Simulation summary

According to HSE06 on r2SCAN geometries, a Ga atom (bonded to 4 O; 3.45 Å from the defect) at an O vacancy holding one H (charge +1; as H on metal; the missing O was bonded to 1 In and 2 Ga; nearest metals Ga at 1.9 Å, In at 2.2 Å, Ga at 2.3 Å, Ga at 3.1 Å and Ga at 3.7 Å) in amorphous In-Ga-O with In:Ga = 1:2 (remark: such values missed their lab check; a learned potential made the glass) has a gallium-71 quadrupolar coupling C_Q of -10.3 MHz.
At the HSE06 on r2SCAN geometries level, a Ga atom (bonded to 4 O; 3.01 Å from the defect) at interstitial H (charge +1; as a hydroxyl; nearest metals Ga at 2.4 Å, Ga at 2.5 Å, Ga at 3.0 Å, Ga at 3.1 Å and Ga at 3.2 Å) in Ga<sub>2</sub>O<sub>3</sub> (amorphous) (remark: such values missed their lab check; a learned potential made the glass) shows a gallium-71 quadrupolar coupling C_Q of -17.0 MHz.
At the LAK on r2SCAN geometries level, a Ga atom (bonded to 4 O; 3.02 Å from the defect) at interstitial H (charge +1; as a hydroxyl; nearest metals Ga at 2.3 Å, Zn at 2.4 Å, Zn at 2.8 Å, Ga at 3.0 Å and Ga at 3.3 Å) in amorphous Ga-Zn oxide (Ga:Zn = 5:1) (remark: such values missed their lab check; a learned potential made the glass) shows a gallium-71 quadrupolar coupling C_Q of 24.7 MHz.
According to LAK on r2SCAN geometries, a Ga atom (bonded to 5 O; 1.97 Å from the defect) at an O vacancy (charge +2; the missing O was bonded to 1 In, 1 Ga and 1 Zn; nearest metals Ga at 2.0 Å, Zn at 2.3 Å, In at 2.8 Å, Ga at 3.1 Å and Zn at 3.1 Å) in amorphous In-Ga-Zn-O (In:Ga:Zn = 1:4:1) (remark: such values missed their lab check; a learned potential made the glass; includes a lasting rearrangement of the glass) has a gallium-71 quadrupolar coupling C_Q of 21.8 MHz.